Calculations on ZrPdSi (Pnma) (at 4 GPa) with r²SCAN yield a calculated band gap of 0.00 eV.

Calculations on CsCdInCl6 (cesium cadmium indium chloride) (P312, trigonal) with GGA-PBEsol yield a bulk modulus of 17 GPa.

Calculations on Lu2Co3NiSi4 (lutetium cobalt nickel silicide) (C222, orthorhombic) with DFT-LDA (remark: doubtful: it includes the strain energy of another functional's geometry) yield an energy of formation of -0.90 eV per atom.

With WC, we obtain for the Ti-Nb-Al compound Ti3NbAl8 (Cm, monoclinic) (+2% uniaxial strain along [010]) a density of states within about 0.4 eV of the Fermi level of 0.457 states/eV per atom.

Calculations on Sr2OTe (P4/nmm, tetragonal) (at 8 GPa) with evGW0@r²SCAN yield a calculated band gap of 3.01 eV.

Calculations on Fe3Al2Si4 (iron aluminum silicide) (Cmcm, orthorhombic) with DFT-LDA (remark: doubtful: it includes the strain energy of another functional's geometry) yield an energy of formation of -0.57 eV per atom.

With HSE06+D3, we obtain for C10H10Br6IN2P (C2/m, monoclinic) (at 1 GPa) a lattice constant a of 13.54 Å, a lattice constant b of 6.882 Å, a lattice constant c of 9.877 Å, a density of 2.891 g/cm³, a mean distance to the nearest neighbour of 1.429 Å and a shortest distance from Br to its first shell of neighbours of 2.328 Å.

Calculations on CsRbLa2O4 (P-6m2) (-2% uniaxial strain along [1-100]) with r²SCAN yield an onset of strong absorption (10 per μm) of 4.655 eV, a reflectance at 589 nm of 11.18 %, a refractive index at 589 nm of 2.005, an extinction coefficient at 589 nm of 0.000, a refractive index at 193 nm of 2.272 and an extinction coefficient at 193 nm of 0.840.

Calculations on the Fe-Co-Ni compound Fe2CoNi8 (C2/m, monoclinic) with r²SCAN yield a net moment of 1.16 μB per atom.

With GGA-PBEsol, we obtain for the Ti-Mg compound Ti3Mg (Pm-3m, cubic) a lowest optical phonon at the zone centre (negative if imaginary) of 171.7 cm⁻¹.

Calculations on HfSn2Se5S (Cm, monoclinic) with rev-vdW-DF2 yield an energy of formation of -0.69 eV per atom.

Calculations on the Pt-Ag-Au compound Pt3AgAu (P1, triclinic) with EAM (force field) yield a bulk modulus of 205 GPa.

Calculations on L10 RhTi (-2% biaxial strain in the (001) plane) with GW (G0W0 from PBEsol) yield a calculated band gap of 0.00 eV. As measured, unstrained RhTi (phase not stated) has a band gap of 0 eV (a metal, no gap).

Calculations on CaIn2SiO6 (Cc) (-1.2% biaxial strain in the (001) plane) with EV93 yield a mean electron mass of 0.39 electron masses.

With r²SCAN-L, we obtain for the Al-Ni-Ag compound Al4Ni3Ag (P-4m2, tetragonal) a density of states within about 0.2 eV of the Fermi level of 0.346 states/eV per atom.

Calculations on HfSi6C3Ge4 (Cm, monoclinic) with GGA-PBEsol yield an energy of formation of 0.03 eV per atom.